{"formula": "Ba2Ca2Au4AsP3", "sg": "Cm", "xc": "vdW-DF-C09", "remark": "doubtful: it includes the strain energy of another functional's geometry", "formation enthalpy [eV/atom]": -0.9}
{"formula": "RuIr5Mn2V4", "sg": "I4/mmm, #139", "xc": "HISS", "remark": "doubtful", "volume per atom [Å³/atom]": 14}
{"formula": "CdMgBa10", "sg": "I4/mmm, #139", "xc": "DFT (r2SCAN)", "second-order elastic constant C44 [GPa]": 7.16, "polycrystalline Poisson's ratio ν (Hill average)": 0.261, "longitudinal wave velocity of the polycrystalline aggregate [km/s]": 2.187, "transverse sound velocity vt of the polycrystalline aggregate [km/s]": 1.243, "θD from elastic constants [K]": 106.5}
{"formula": "Li2KSb", "sg": "Amm2, #38", "xc": "WC", "CBM effective mass [m0]": 0.20}
{"formula": "Mg4RhNi", "sg": "I422", "xc": "LDA (VWN)", "theoretical band-gap energy [eV]": 0.0}
{"formula": "AlYF6", "sg": "Fm-3m, #225", "xc": "PET-MAD-S 1.6+D3(BJ) (machine-learned potential)", "longitudinal wave velocity of the polycrystalline aggregate [km/s]": 7.146, "transverse sound velocity vt of the polycrystalline aggregate [km/s]": 3.775, "θD from elastic constants [K]": 501.5}
{"formula": "Hf3N4", "sg": "R-3m, #166", "xc": "DFT (r2SCAN)", "formation enthalpy [eV/atom]": -1.9}
{"formula": "CuGeNO", "sg": "Pmc21", "xc": "DFT (r2SCAN)", "ε(0)": 8}
{"formula": "Al3FeTi2", "sg": "R-3m, #166", "xc": "PET-OMat-S (machine-learned potential)", "volume per atom [Å³/atom]": 15}
{"formula": "Sr6SbAs2Br3", "sg": "C2/m, #12", "xc": "DFT (r2SCAN)", "theoretical band-gap energy [eV]": 1.7}
{"formula": "Ti6ZnTe2", "sg": "P-62m", "xc": "DFT (r2SCAN)", "crystallographic density Dx [g/cm3]": 6.255, "average nearest-neighbour interatomic distance [Å]": 2.670, "unit cell dimension a [Å]": 7.075, "unit-cell parameter c [Å]": 3.722, "average Zn-site bond length (6 nearest neighbors) [Å]": 2.509}
{"formula": "chalcopyrite GaAgSe2", "xc": "DFT (r2SCAN)", "incompressibility [GPa]": 58, "observed": "bulk modulus 59.8 GPa (chalcopyrite)"}
{"formula": "SnFe2Ge", "sg": "Fm-3m, #225", "xc": "DFT (r2SCAN)", "formation enthalpy [eV/atom]": 0.5}
{"formula": "In2AlY6Mg3", "sg": "Immm, #71", "xc": "DFT (r2SCAN)", "D(E) averaged from about 0.4 eV below to about 0.4 eV above EF [states/eV per atom]": 0.599, "max. Γ phonon freq. (computed cell) [cm⁻¹]": 242.9, "energy of mixing ΔE_mix (reference states: MgY2Al and MgY2In, both in space group Fm-3m) [meV atom⁻¹]": -0.879}
{"formula": "Nb3HfS8", "sg": "C2/m, #12", "xc": "rVV10", "volume per atom [Å³/atom]": 21}
{"formula": "Ca2BaO3", "sg": "Immm, #71", "xc": "DD-r²SCANH", "theoretical smallest direct gap [eV]": 5.397}
{"formula": "delafossite AlCuO2", "sg": "R-3m, #166", "case": "-2% (11-20) biaxial strain", "xc": "hybrid DFT (HSE06)", "theoretical smallest direct gap [eV]": 3.956}
{"formula": "InMn", "sg": "P6/mmm, #191", "case": "+2% strain applied along the [11-20] axis", "xc": "HSE12", "theoretical band-gap energy [eV]": 0.0}
{"formula": "In4BAs5", "sg": "R3m", "xc": "DFT (PBEsol)", "incompressibility [GPa]": 61}
{"formula": "VCa2O3", "sg": "Immm, #71", "case": "+1.6% strain applied along the [010] axis", "xc": "hybrid DFT (HSE06)", "volume per atom [Å³/atom]": 12}
{"formula": "LiKO", "sg": "I4/mmm, #139", "xc": "hybrid DFT (HSE06)", "formation enthalpy [eV/atom]": -1.4}
{"formula": "Al4GaN5", "sg": "Immm", "xc": "DFT (r2SCAN)", "remark": "without LO-TO splitting", "highest phonon wavenumber at q = 0 (without LO–TO splitting) [cm⁻¹]": 801}
{"formula": "TaOI3", "sg": "C2/m, #12", "xc": "MACE-MPA-0+D3(BJ) (machine-learned potential)", "formation enthalpy [eV/atom]": -1.5}
{"formula": "Cu3CoMg2", "sg": "R-3m, #166", "xc": "hybrid DFT (HSE06)", "incompressibility [GPa]": 101}